DFT results

Pd<sub>4</sub>Pt<sub>4</sub>Al (I4/mmm, #139) by r²SCAN -> plasma energy 5.75 eV, Fermi-surface rms average of v<sub>F</sub> 4.10 ×10⁵ m/s, λ × ρ<sub>0</sub> 7.33 ×10⁻¹⁶ Ω m², smallest principal plasma frequency 5.69 eV, ħω_p (max) 5.86 eV, ρλ product along the best axis 7.21 ×10⁻¹⁶ Ω m²
URh2Ge2 (P4/nmm) by r²SCAN -> plasma energy 3.21 eV, Fermi-surface rms average of v<sub>F</sub> 3.23 ×10⁵ m/s, λ × ρ<sub>0</sub> 16.2 ×10⁻¹⁶ Ω m², smallest principal plasma frequency 1.88 eV, ħω_p (max) 3.70 eV, ρλ product along the best axis 12.4 ×10⁻¹⁶ Ω m²
TiNb<sub>2</sub>Mo<sub>6</sub> (P-1, #2) by r²SCAN -> plasma energy 6.42 eV, Fermi-surface rms average of v<sub>F</sub> 6.51 ×10⁵ m/s, λ × ρ<sub>0</sub> 8.55 ×10⁻¹⁶ Ω m², smallest principal plasma frequency 5.39 eV, ħω_p (max) 7.40 eV, ρλ product along the best axis 6.54 ×10⁻¹⁶ Ω m²
K3Nb8O21 (P63/mcm) by r²SCAN -> plasma energy 1.48 eV, Fermi-surface rms average of v<sub>F</sub> 2.50 ×10⁵ m/s, λ × ρ<sub>0</sub> 66.7 ×10⁻¹⁶ Ω m², smallest principal plasma frequency 1.33 eV, ħω_p (max) 1.73 eV, ρλ product along the best axis 63.7 ×10⁻¹⁶ Ω m²